Crystal; Symmetry; Case; Method; Result; measured
KCO2H; Cmcm; +2% biaxial strain in the (100) plane, other dimensions held; DFT (PBEsol); "photon energy at which the absorption coefficient reaches 10 μm⁻¹ 5.583 eV; reflectance at 589 nm 5.334 %; refractive index at 589 nm 1.601; imaginary part of the refractive index at 589 nm 0.000; refractive index at 193 nm 1.498; imaginary part of the refractive index at 193 nm 0.670"; -
BiF3; P63/mmc, No. 194; external pressure of 2.5 GPa; DFT (r2SCAN); "photon energy at which the absorption coefficient reaches 10 μm⁻¹ 5.965 eV; reflectance at 589 nm 10.17 %; refractive index at 589 nm 1.937; imaginary part of the refractive index at 589 nm 0.000; refractive index at 193 nm 2.841; imaginary part of the refractive index at 193 nm 0.965"; BiF3 (phase not stated) at ambient pressure: refractive index = 1.74 (at 589 nm)
cubic antiperovskite Ca3GeO; Pm-3m; at 3 GPa; LAK; "photon energy at which the absorption coefficient reaches 10 μm⁻¹ 1.157 eV; reflectance at 589 nm 32.97 %; refractive index at 589 nm 3.209; imaginary part of the refractive index at 589 nm 1.197; refractive index at 193 nm 1.138; imaginary part of the refractive index at 193 nm 1.535"; -
rhombohedral AgBiSe2; R-3m, No. 166; external pressure of 6 GPa; M11; "photon energy at which the absorption coefficient reaches 10 μm⁻¹ 5.711 eV; reflectance at 589 nm 27.14 %; refractive index at 589 nm 3.175; imaginary part of the refractive index at 589 nm 0.000; refractive index at 193 nm 6.593; imaginary part of the refractive index at 193 nm 3.138"; -
HfO3; Cmcm, No. 63; -1% biaxial strain parallel to (010); MS0; "photon energy at which the absorption coefficient reaches 10 μm⁻¹ 6.557 eV; reflectance at 589 nm 11.56 %; refractive index at 589 nm 2.030; imaginary part of the refractive index at 589 nm 0.000; refractive index at 193 nm 2.629; imaginary part of the refractive index at 193 nm 0.115"; -
CdHfF6; P4/mmm, No. 123; -; HLE17; "photon energy at which the absorption coefficient reaches 10 μm⁻¹ 7.122 eV; refractive index at 193 nm 1.603; imaginary part of the refractive index at 193 nm 0.059"; -
CN2OTe2; P212121; -; r2SCAN+D3(BJ); "photon energy at which the absorption coefficient reaches 10 μm⁻¹ 1.296 eV; reflectance at 589 nm 26.91 %; refractive index at 589 nm 1.364; imaginary part of the refractive index at 589 nm 1.370; refractive index at 193 nm 2.098; imaginary part of the refractive index at 193 nm 0.984"; -
CaTiP2O8; C2/m; +3.6% biaxial strain in the (100) plane, other dimensions held; DFT (PBEsol); "photon energy at which the absorption coefficient reaches 10 μm⁻¹ 2.994 eV; reflectance at 589 nm 13.51 %; refractive index at 589 nm 2.162; imaginary part of the refractive index at 589 nm 0.001; refractive index at 193 nm 1.833; imaginary part of the refractive index at 193 nm 0.488"; -
Ca2GeSe4; Cmmm, No. 65; at the lattice parameters of Ca2SnSe4; HSEsol; "photon energy at which the absorption coefficient reaches 10 μm⁻¹ 1.922 eV; reflectance at 589 nm 20.85 %; refractive index at 589 nm 2.514; imaginary part of the refractive index at 589 nm 0.598; refractive index at 193 nm 2.162; imaginary part of the refractive index at 193 nm 1.989"; -
TeSe3O8; Pm, No. 6; uniaxial strain ε = -1% along [010]; rev-vdW-DF2; "photon energy at which the absorption coefficient reaches 10 μm⁻¹ 3.725 eV; reflectance at 589 nm 17.43 %; refractive index at 589 nm 2.434; imaginary part of the refractive index at 589 nm 0.000; refractive index at 193 nm 1.747; imaginary part of the refractive index at 193 nm 1.614"; -
IrSnTe; P21/c, No. 14; -; hybrid DFT (HSE06); "photon energy at which the absorption coefficient reaches 10 μm⁻¹ 1.519 eV; reflectance at 589 nm 45.84 %; refractive index at 589 nm 4.713; imaginary part of the refractive index at 589 nm 1.474; refractive index at 193 nm 1.553; imaginary part of the refractive index at 193 nm 2.629"; -
Hg4Se3S; Cc; -; MVS; "photon energy at which the absorption coefficient reaches 10 μm⁻¹ 2.871 eV; refractive index at 589 nm 2.975; imaginary part of the refractive index at 589 nm 0.060; refractive index at 193 nm 1.629; imaginary part of the refractive index at 193 nm 1.918"; -
Ca2TiGeO6; I4/m, No. 87; -; hybrid DFT (HSE06); "photon energy at which the absorption coefficient reaches 10 μm⁻¹ 5.236 eV; reflectance at 589 nm 11.81 %; refractive index at 589 nm 2.047; imaginary part of the refractive index at 589 nm 0.000; refractive index at 193 nm 1.851; imaginary part of the refractive index at 193 nm 0.875"; -
CdTiSi2O7; C2, No. 5; at the lattice parameters of CdZrSi2O7; GW (G₀W₀@HSE06); "photon energy at which the absorption coefficient reaches 10 μm⁻¹ 5.351 eV; reflectance at 589 nm 8.757 %; refractive index at 589 nm 1.841; imaginary part of the refractive index at 589 nm 0.000; refractive index at 193 nm 1.955; imaginary part of the refractive index at 193 nm 0.772"; -
In2GeF4; I4/mmm; -; rev-vdW-DF2; "photon energy at which the absorption coefficient reaches 10 μm⁻¹ 2.128 eV; reflectance at 589 nm 33.31 %; refractive index at 589 nm 3.679; imaginary part of the refractive index at 589 nm 0.419; refractive index at 193 nm 1.602; imaginary part of the refractive index at 193 nm 1.455"; -
Ge2SiN4; I-42d, No. 122; -; evGW0@PBEsol; "photon energy at which the absorption coefficient reaches 10 μm⁻¹ 6.035 eV; reflectance at 589 nm 12.88 %; refractive index at 589 nm 2.119; imaginary part of the refractive index at 589 nm 0.000; refractive index at 193 nm 2.588; imaginary part of the refractive index at 193 nm 0.212"; -
Li8SnGeO8; Amm2; +1.5% shear strain between [010] and [001]; hybrid DFT (HSE06); "photon energy at which the absorption coefficient reaches 10 μm⁻¹ 5.513 eV; reflectance at 589 nm 6.637 %; refractive index at 589 nm 1.694; imaginary part of the refractive index at 589 nm 0.000; refractive index at 193 nm 1.921; imaginary part of the refractive index at 193 nm 0.385"; -
Ag2HgSiS4; Pmn21, No. 31; -4.5% biaxial strain parallel to (001); MGGAC; "photon energy at which the absorption coefficient reaches 10 μm⁻¹ 2.939 eV; reflectance at 589 nm 21.14 %; refractive index at 589 nm 2.700; imaginary part of the refractive index at 589 nm 0.080; refractive index at 193 nm 2.223; imaginary part of the refractive index at 193 nm 1.510"; -
Li2BaSiO4; I-42m; -1% biaxial strain in the (100) plane; DFT (PBEsol); "photon energy at which the absorption coefficient reaches 10 μm⁻¹ 5.984 eV; reflectance at 589 nm 9.098 %; refractive index at 589 nm 1.864; imaginary part of the refractive index at 589 nm 0.000; refractive index at 193 nm 2.411; imaginary part of the refractive index at 193 nm 0.260"; -
NiN4H6O4; C2/m, No. 12; external pressure of 4 GPa; r2SCAN+rVV10; "photon energy at which the absorption coefficient reaches 10 μm⁻¹ 2.647 eV; reflectance at 589 nm 15.65 %; refractive index at 589 nm 2.301; imaginary part of the refractive index at 589 nm 0.120; refractive index at 193 nm 0.794; imaginary part of the refractive index at 193 nm 1.207"; -
POCl3; Pmn21, No. 31; external pressure of 3 GPa; OFR2; "photon energy at which the absorption coefficient reaches 10 μm⁻¹ 5.638 eV; reflectance at 589 nm 8.530 %; refractive index at 589 nm 1.825; imaginary part of the refractive index at 589 nm 0.000; refractive index at 193 nm 2.300; imaginary part of the refractive index at 193 nm 0.495"; -
AlBiTe; Pnma, No. 62; -; LAK; "photon energy at which the absorption coefficient reaches 10 μm⁻¹ 1.994 eV; reflectance at 589 nm 37.79 %; refractive index at 589 nm 4.091; imaginary part of the refractive index at 589 nm 0.622; refractive index at 193 nm 1.108; imaginary part of the refractive index at 193 nm 1.988"; -
ordered MgS0.25Se0.5Te0.25; C2, No. 5; -; mBJ; "photon energy at which the absorption coefficient reaches 10 μm⁻¹ 4.783 eV; reflectance at 589 nm 12.84 %; refractive index at 589 nm 2.117; imaginary part of the refractive index at 589 nm 0.000; refractive index at 193 nm 2.488; imaginary part of the refractive index at 193 nm 1.753"; -
CdAlF5; Immm, No. 71; at the lattice parameters of CuAlF5; DFT (PBEsol); "photon energy at which the absorption coefficient reaches 10 μm⁻¹ 6.999 eV; reflectance at 589 nm 3.590 %; refractive index at 589 nm 1.468; imaginary part of the refractive index at 589 nm 0.000; refractive index at 193 nm 1.659; imaginary part of the refractive index at 193 nm 0.034"; -